WC gives RbCdBiBr6 (No. 149) (remark: doubtful: it relaxed to a cell whose proportions differ from the given one's by over 8%) an electron effective mass of 0.80 electron masses. r²SCAN gives LaCsSeTe (No. 160) an electron effective mass of 0.58 electron masses.